solid Dy(thd)3(bipy), molecular crystal, space group P-1, 2 formula units per primitive cell | rev-vdW-DF2 | mean Dy-O bond length: 2.316 Å | mean Dy-N bond length: 2.575 Å | shortest intermolecular H-H contact: 2.03 Å | shortest intermolecular C-H contact: 2.69 Å | shortest intermolecular C-C contact: 3.38 Å